First-principles data

LiMn3O6 [C2/m] by r2SCAN → computed minimum direct band gap 1.25 eV
Na3LaO3 [P-31m] by HSE06 → computed minimum direct band gap 4.27 eV, crystal density 3.86 g/cc, signed distance to the hull of all other phases (positive above) 134 meV/atom